crystal  space group  system  method  remark  result  experiment
Mg₂AlGa₃O₈  R3̄m, rhombohedral  shear strain of +4.5% between the [112̄0] and [11̄00] directions  PET-MAD-S 1.6 (machine-learned potential)  -  strain-induced change in total energy 6.299 meV atom⁻¹; shear stress τ 4.416 GPa  -
rock salt SnAs  -  -  DFT-PBEsol  -  B_0 74 GPa  -
Cd₄SnS₄Te  R3m, rhombohedral  -  PET-OMat-S (machine-learned potential)  -  heat of formation -0.4 eV per atom  -
K₂LiAlH₆  Fm3̄m, cubic  +0.8% (001) biaxial strain  r2SCAN+D3(BJ)-ATM  -  lowest ω_opt(Γ) (< 0 if imaginary) 156.3 1/cm; average electronic part of the relative permittivity 3.275; n_∞ (orientational average) 1.810; refractive index difference n_e − n_o -0.007  -
SrTiO₃  R3̄, rhombohedral  +3% (101̄0) biaxial strain  DFT-HSE06  -  calculated electronic band gap 5.2 eV  SrTiO3 (perovskite): band gap 3.2 eV (n-type anode, band-gap light photon energy)
BaSnTeO₆  P6̄c2, hexagonal  -  vdW-DF2  -  lowest ω_opt(Γ) (< 0 if imaginary) 48.85 1/cm  -
AlGeSb  R-3m  -  DFT-HSE06  -  heat of formation 0.0 eV per atom  -
Fr₂SbIBr₄  I4mm, tetragonal  -  DFT-HSE06  -  heat of formation -1.3 eV per atom  -
Ga₅AlN₆  Cmmm, orthorhombic  -  DFT-PBEsol  -  ε(0) 44  -
hexagonal diamond Si  P63/mmc  +1% uniaxial strain along [0001], other dimensions held  WC  -  lowest ω_opt(Γ) (< 0 if imaginary) 96.82 1/cm  -
SrRh₂GeP  I4mm, tetragonal  -  PET-OMAD-S (machine-learned potential)  -  heat of formation -0.9 eV per atom  -
MgMnAl  Pmmm, orthorhombic  -  N12  -  mean atomic volume 17 Å³ per atom  -
Na₂HOCl  P2₁/m, monoclinic  -  SevenNet-0 (machine-learned potential)  -  polycrystalline shear modulus in the Voigt-Reuss-Hill approximation 7.64 GPa; VRH-averaged elastic modulus E 20.70 GPa; frequency of the highest optical mode at Γ in the computed cell 3654 1/cm; VRH Poisson's ratio 0.354; longitudinal sound velocity v_l (polycrystalline) 4.054 km s⁻¹; S-wave velocity of the polycrystalline material 1.926 km s⁻¹  -
NaI2  C2/m  -  DFT-PBEsol  without LO-TO splitting  highest Γ-point phonon frequency 173 1/cm  -
ReNi₂  Cmcm, orthorhombic  -  optB86b-vdW  -  mean atomic volume 12 Å³ per atom  -
Ca2Zn3Se3TeS  Cm  -  DFT-r2SCAN  -  conduction-band effective mass 0.21 m₀  -